Simulation summary

[PBEsol] TiHfGe2 (space group Pmma): atomic volume = 16.9 Å^3/atom
[PBEsol] GaInY2O6 (space group P-6m2), (0001) plane strained biaxially by +2%: computed VBM–CBM gap = 2.30 eV
[PBE] defect chalcopyrite HgGa2S4 (space group I-4) (remark: without LO-TO splitting): maximum zone-center phonon frequency (no LO-TO splitting) = 340 cm^-1
[MACE-MPA-0 (machine-learned potential)] ZrWSi4 (space group F222): atomic volume = 14.9 Å^3/atom
[r2SCAN] Al2InSc2N5 (space group C2/c): formation energy per atom = -1.34 eV/atom
[PBEsol] WMoN2 (space group P3m1), +2.25% uniaxial strain along [0001], other dimensions held (remark: without LO-TO splitting): maximum zone-center phonon frequency (no LO-TO splitting) = 687 cm^-1
[B3LYP] Au4NF (space group P-43m), pressurized to 2.5 GPa: computed VBM–CBM gap = 1.15 eV
[PBEsol] Ru2RhCo (space group Pmm2), +3% biaxial strain in the (001) plane: atomic volume = 13.2 Å^3/atom
[MACE-MPA-0 (machine-learned potential)] WReS3Se (space group P3m1) (remark: doubtful: it includes the strain energy of another functional's geometry): formation energy per atom = -0.47 eV/atom
[PBE] Y2C2IBr, nanosheet: unit-cell parameter a = 3.845 Å, length of lattice vector b = 7.167 Å, ⟨d_NN⟩ = 2.219 Å, thickness d from the bottommost to the topmost atom = 6.807 Å, smallest first-neighbour distance of bromine = 2.900 Å, maximum first-shell bond length around bromine = 3.091 Å
[vdW-DF-cx] Al3Zr2C4 (space group P63/mmc): computed VBM–CBM gap = 0.00 eV
[LDA] NbCoSe4 (space group P-6m2): DOS within ~0.2 eV of E_F = 0.793 states/eV per atom